Simulation summary

1. TiPt4Se5Te5 (P3m1), P substituting for Te (site 2 of 5), 20% P: rVV10 DOS near EF (about ±0.4 eV) 0.397 states/eV per atom, total spin moment per cell 0.000 Bohr magnetons, max. atomic spin moment ms 0.000 Bohr magnetons
2. Nb₆WRh(100) surface (I4/mmm), thickness t = 9.1 Å: GGA-PBEsol surface energy per unit area 2.6 J m⁻²